[HSE06 hybrid DFT] a Si vacancy near the interface of nitrided SiO2 on the polar faces of 4H-SiC, 1.3 Å into the 4H-SiC from interface 2, the C face, (000-1), of 4H-SiC against nitrided SiO2, at a site bonded to 2 C + 2 N (remark: one site in one model; includes a wider rearrangement of the stack; this method missed its lab check): effective electron correlation energy, U_eff, of the defect in charge state -1 = 0.81 eV, effective electron correlation energy, U_eff, of the defect in charge state -2 = 0.52 eV, effective electron correlation energy, U_eff, of the defect in charge state -3 = 0.68 eV
[r2SCAN meta-GGA] interstitial O near the interface of amorphous HfO2 on amorphous Al2O3, 5.8 Å into the amorphous HfO2 from interface 1, bonded to 3 Hf + 1 O at charge +2, bonded to 4 Hf at charge -2 (remark: one site in one model; the same calculation in HSE06 missed its lab check): effective electron correlation energy, U_eff, of the defect in charge state +1 = -0.13 eV
[HSE06 hybrid DFT] vacant O site near the interface of orthorhombic-phase HfO₂(100) on amorphous SiO₂, 0.4 Å into orthorhombic HfO₂ from interface 2, site bonded to 2 Hf (remark: one site in one model; this method missed its lab check): effective electron correlation energy, U_eff, of the defect in charge state +1 = -0.12 eV, effective electron correlation energy, U_eff, of the defect in charge state 0 = 0.84 eV, effective electron correlation energy, U_eff, of the defect in charge state -1 = -0.25 eV
[r2SCAN meta-GGA] Si vacancy near the HfO₂/Si(001) interface, 4-fold Si-coordinated site in Si, 1.7 Å away from interface 1, where the upper Si(001) face meets HfO₂ (remark: one site in one model; the defect moves or rebonds away from this site; includes a wider rearrangement of the stack; the carrier is trapped on other atoms nearby; not converged with the cell's size; the same calculation in HSE06 missed its lab check): effective electron correlation energy, U_eff, of the defect in charge state -1 = -0.17 eV
[HISS] As vacancy near the Al₂O₃/Ga-terminated GaAs(001) interface, 4.7 Å deep in GaAs, measured from interface 1 (upper cation-terminated (001) face of GaAs against Al₂O₃), 4 Ga neighbours (remark: one site in one model; a nearby site is lower; a lower state of another sort isn't counted; the same calculation in HSE06 missed its lab check): effective electron correlation energy, U_eff, of the defect in charge state +2 = -0.19 eV
[TASK] hydrogen at an interstitial site near the junction of orthorhombic-phase Hf₀.₅Zr₀.₅O₂(100) and amorphous SiO₂, within amorphous SiO₂, 1.8 Å off interface 1, attached to 1 O in charge state q = +1, to 1 Si in charge state q = -1 (remark: one site in one model; the H stays a proton, with its electrons on the stack's own atoms; its depth differs with its charge; the same calculation in HSE06 missed its lab check): effective electron correlation energy, U_eff, of the defect in charge state 0 = -3.23 eV
[TASK] an O vacancy near the interface of amorphous La2O3 on amorphous HfO2, 5.7 Å into the amorphous La2O3 from interface 1, at a site bonded to 4 La (remark: one site in one model; includes a wider rearrangement of the stack; not converged with the cell's size; the same calculation in HSE06 missed its lab check): effective electron correlation energy, U_eff, of the defect in charge state -1 = 0.48 eV
[HSE06 hybrid DFT] near-interfacial O_i defect in an a-HfO₂/a-InGaZnO₄ stack, d = 1.1 Å from interface 1 (a-InGaZnO₄ side), Hf_1O_1Zn_1 neighbour shell at q = +2, In_2Zn_1 at q = -2 (remark: one site in one model; includes a wider rearrangement of the stack; the defect moves or rebonds away from this site; not converged with the cell's size; this method missed its lab check): effective electron correlation energy, U_eff, of the defect in charge state +1 = -0.26 eV, effective electron correlation energy, U_eff, of the defect in charge state 0 = -0.01 eV, effective electron correlation energy, U_eff, of the defect in charge state -1 = 0.62 eV
[HISS] interstitial H near the interfaces of HfO₂ over SiO₂ on Si(110), 3.4 Å deep in the Si from interface 1, upper Si(110) surface facing SiO₂, bonds to 2 Si at charge +1 vs. 1 Si at charge -1 (remark: one site in one model; its depth differs with its charge; the same calculation in HSE06 missed its lab check): effective electron correlation energy, U_eff, of the defect in charge state 0 = 0.07 eV
[HISS] V_In near the interface of coherently strained In₀.₅Ga₀.₅As on InP(001), 6.7 Å inside the InP layer from interface no. 1, 4-fold P coordination (remark: one site in one model; the defect moves or rebonds away from this site; the same calculation in HSE06 missed its lab check): effective electron correlation energy, U_eff, of the defect in charge state +2 = -0.69 eV, effective electron correlation energy, U_eff, of the defect in charge state +1 = 1.34 eV
[HISS] near-interface V_Ga, fully strained (pseudomorphic) Al₀.₂₅Ga₀.₇₅N on GaN(0001), 4.2 Å into Al₀.₂₅Ga₀.₇₅N from interface 1, Ga-face (0001) GaN against Al₀.₂₅Ga₀.₇₅N, site bonded to 4 N (remark: one site in one model; the same calculation in HSE06 missed its lab check): effective electron correlation energy, U_eff, of the defect in charge state -1 = 0.52 eV, effective electron correlation energy, U_eff, of the defect in charge state -2 = 0.47 eV
[r2SCAN meta-GGA] N-on-O substitutional defect near the amorphous Al₂O₃/amorphous InGa₃Zn₂O₈ heterointerface, d = 1.8 Å from interface 1 into a-Al₂O₃, first shell 2 Al / 1 Ga (remark: one site in one model; includes a wider rearrangement of the stack; not converged with the cell's size; the same calculation in HSE06 missed its lab check): effective electron correlation energy, U_eff, of the defect in charge state +2 = 0.71 eV
[HSE06 hybrid DFT] Si on Ga's site near the interface of SiO2 on the polar faces of GaN, 3.3 Å into the GaN from interface 1, the Ga face, (0001), of GaN against SiO2, at a site bonded to 4 N (remark: one site in one model; this method missed its lab check): effective electron correlation energy, U_eff, of the defect in charge state 0 = 0.66 eV
[r2SCAN meta-GGA] interstitial O near the Al₂O₃/Ge(001) interface, 1.5 Å into the Ge from interface 2, the lower (001) face of Ge against Al2O3, bonded to 2 Ge at charge 0, bonded to 1 Al + 2 Ge at charge -2 (remark: one site in one model; not converged with the cell's size; the same calculation in HSE06 missed its lab check): effective electron correlation energy, U_eff, of the defect in charge state -1 = -0.58 eV
[TASK] O vacancy near the monoclinic-ZrO₂(001)/amorphous-SiO₂ interface, distance to interface 2 = 6.2 Å, in a-SiO₂, Si coordination number 2 (remark: one site in one model; includes a wider rearrangement of the stack; not converged with the cell's size; the same calculation in HSE06 missed its lab check): effective electron correlation energy, U_eff, of the defect in charge state +1 = -0.56 eV
[HSE06 hybrid DFT] O vacancy near the interface of SiO2 on Si3N4 (model 2), distance to interface 1 = 1.3 Å, in a-SiO₂, Si coordination number 2 (remark: one site in one model; includes a wider rearrangement of the stack; this method missed its lab check): effective electron correlation energy, U_eff, of the defect in charge state -1 = 0.48 eV
[HISS] missing Al atom near the interface of an Al₂O₃ film on Al₀.₂₅Ga₀.₇₅N(0001), 0.8 Å inside Al₀.₂₅Ga₀.₇₅N from its Ga-polar (0001) interface with Al₂O₃ (interface 1), bonded to 3 N and 1 O (remark: one site in one model; the defect moves or rebonds away from this site; includes a wider rearrangement of the stack; not converged with the cell's size; the same calculation in HSE06 missed its lab check): effective electron correlation energy, U_eff, of the defect in charge state +3 = 0.80 eV, effective electron correlation energy, U_eff, of the defect in charge state +2 = 0.40 eV
[r2SCAN meta-GGA] carbon interstitial (C_i) in the vicinity of the Al₂O₃–4H-SiC(0001) interface, C-face (000-1) 4H-SiC/a-Al₂O₃ interface 2, 0.6 Å on the Al₂O₃ side, bonded to 1 C + 1 O in the +2 state and to 1 Al + 1 C + 1 O in the -4 state (remark: one site in one model; includes a wider rearrangement of the stack; the same calculation in HSE06 missed its lab check): effective electron correlation energy, U_eff, of the defect in charge state +1 = -2.20 eV, effective electron correlation energy, U_eff, of the defect in charge state 0 = 4.31 eV
[HISS] Ga-on-Hf substitutional defect near the amorphous HfO₂/amorphous InGaZn₄O₇ heterointerface, distance to interface 2 = 6.0 Å, in a-HfO₂, O coordination number 6 (remark: one site in one model; involves a charge at which the stack's own anions bond to each other; a charge may be bound only by the small cell; the same calculation in HSE06 missed its lab check): effective electron correlation energy, U_eff, of the defect in charge state +1 = 2.24 eV, effective electron correlation energy, U_eff, of the defect in charge state 0 = -0.88 eV
[r2SCAN meta-GGA] near-interfacial H_i defect in an a-Al₂O₃/a-Si₃N₄ stack, 4.0 Å inside a-Si₃N₄ from interface 2, N coordination number 1 (q = +1) and 1 (q = -1) (remark: one site in one model; the H stays a proton, with its electrons on the stack's own atoms; the same calculation in HSE06 missed its lab check): effective electron correlation energy, U_eff, of the defect in charge state 0 = -4.54 eV
[HSE06 hybrid DFT] Al replacing Si near the interface of SiO₂ on the polar Al₀.₂₅Ga₀.₇₅N surfaces, depth 1.9 Å in a-SiO₂ from interface 2 with the N face (000-1) of Al₀.₂₅Ga₀.₇₅N, site with 1 N and 3 O neighbours (remark: one site in one model; includes a wider rearrangement of the stack; involves a charge at which the stack's own anions bond to each other; this method missed its lab check): effective electron correlation energy, U_eff, of the defect in charge state 0 = 0.22 eV
[HSE06 hybrid DFT] O interstitial in amorphous Ga₂O₃, site where the 0 charge state forms a peroxide anion, each O coordinated to two Ga, at 1.95 and 1.97 Å for one O and 1.91 and 2.03 Å for the other (remark: a learned potential made the glass; not checked against measurements, and a related check on crystals missed; a single hole may be bound too weakly; one site in one model; includes a lasting rearrangement of the glass): effective U parameter (correlation energy) = -0.70 eV
[TASK] near-interfacial O_i defect in an a-Al₂O₃/a-In₃GaZn₂O₈ stack, 2.2 Å from interface 1 inside amorphous Al₂O₃, coordinated by 1 Al + 1 In + 1 O in the +2 charge state and by 2 Al + 1 In in the -2 state (remark: one site in one model; the same calculation in HSE06 missed its lab check): effective electron correlation energy, U_eff, of the defect in charge state +1 = 1.60 eV
[TASK] interstitial O near the interface of amorphous HfO2 on amorphous InGa3Zn2O8, 0.7 Å into the amorphous HfO2 from interface 1, bonded to 1 O at charge +2, bonded to 2 Hf + 2 Zn at charge -2 (remark: one site in one model; includes a wider rearrangement of the stack; not converged with the cell's size; the same calculation in HSE06 missed its lab check): effective electron correlation energy, U_eff, of the defect in charge state -1 = -0.58 eV
[TASK] near-interfacial O_i defect in an a-Al₂O₃/a-InGaZnO₄ stack, 1.5 Å into the amorphous InGaZnO4 from interface 2, bonded to 1 In + 2 O at charge +2, bonded to 1 Al + 1 Ga + 1 In + 1 Zn at charge -2 (remark: one site in one model; not converged with the cell's size; the same calculation in HSE06 missed its lab check): effective electron correlation energy, U_eff, of the defect in charge state +1 = 1.38 eV
[TASK] interstitial O near the interface of SiO2 on Si0.5Ge0.5(001) strained to Si, 0.1 Å into the Si0.5Ge0.5 from interface 1, bonded to 2 Si at charge 0, bonded to 2 Si at charge -2 (remark: one site in one model; its rebonding leaves an atom further out short of a bond; the same calculation in HSE06 missed its lab check): effective electron correlation energy, U_eff, of the defect in charge state -1 = -2.85 eV
[HSE06 hybrid DFT] missing N atom near the interface of a Si₃N₄ film on GaN(1-100), distance to interface 2 = 1.3 Å, in a-Si₃N₄, Si coordination number 3 (remark: one site in one model; not converged with the cell's size; this method missed its lab check): effective electron correlation energy, U_eff, of the defect in charge state 0 = -0.64 eV
[HSE06+D3(BJ)] O vacancy near the interface of an amorphous Al₂O₃ layer on a WSe₂ monolayer, distance to interface 2 = 4.9 Å, in a-Al₂O₃, Al coordination number 3 (remark: one site in one model; not converged with the cell's size; a lower structure may be missing; this method missed its lab check): effective electron correlation energy, U_eff, of the defect in charge state +1 = -1.34 eV
[HSE06 (relaxed in HSE06)] oxygen interstitial (O_i) in amorphous Ga-Zn oxide with Ga:Zn = 5:1, where the defect of charge 0 is a peroxide species, each O coordinated to Ga and Zn, the first at 1.98 and 2.02 Å, the second at 1.89 and 2.06 Å, respectively (remark: a learned potential made the glass; not checked against measurements, and a related check on crystals missed; one site in one model; includes a lasting rearrangement of the glass): effective U parameter (correlation energy) = -0.84 eV
[HSE06 hybrid DFT] an interstitial O2 molecule in amorphous In-Ga-Zn oxide (In:Ga:Zn = 3:1:1), mean over sites beside voids (remark: a learned potential made the glass; not checked against measurements, and a related check on crystals missed): effective U parameter (correlation energy) = 0.21 eV
[HISS] V_Ga near the HfO₂/GaAs(110) interface, in GaAs, 3.3 Å off interface 2, lower face (110) of GaAs against HfO₂, bonded to 4 As (remark: one site in one model; a broken-symmetry spin state; the same calculation in HSE06 missed its lab check): effective electron correlation energy, U_eff, of the defect in charge state -1 = 0.43 eV, effective electron correlation energy, U_eff, of the defect in charge state -2 = 0.27 eV
[DD-PBE0] interstitial O in amorphous In-Ga-Zn oxide (In:Ga:Zn = 4:1:1), at a site where it rests at charge 0 as a peroxide ion, with O bonded to Ga at 2.00 Å, In at 2.26 Å, Zn at 2.30 Å, and O bonded to Zn at 1.99 Å, Ga at 2.03 Å, In at 2.28 Å (remark: a learned potential made the glass; not checked against measurements, and a related check on crystals missed; a single hole may be bound too weakly; one site in one model; includes a lasting rearrangement of the glass): effective U parameter (correlation energy) = 0.18 eV